Computed values

* Ca2Rh3Si (R-3m): r²SCAN reflectivity for light of wavelength 450 nm 57 %, reflectivity for light of wavelength 550 nm 61 %, reflectivity for light of wavelength 633 nm 59 %, reflectivity for light of wavelength 650 nm 58 %
* In3Rh3Mg (R-3m): r²SCAN reflectivity for light of wavelength 450 nm 50 %, reflectivity for light of wavelength 550 nm 60 %, reflectivity for light of wavelength 633 nm 62 %, reflectivity for light of wavelength 650 nm 63 %
* CrCeOS2 (C2/m): r²SCAN reflectivity for light of wavelength 450 nm 28 %, reflectivity for light of wavelength 550 nm 29 %, reflectivity for light of wavelength 633 nm 31 %, reflectivity for light of wavelength 650 nm 30 %
* Ca3RhZn8 (R3m): r²SCAN reflectivity for light of wavelength 450 nm 57 %, reflectivity for light of wavelength 550 nm 61 %, reflectivity for light of wavelength 633 nm 61 %, reflectivity for light of wavelength 650 nm 60 %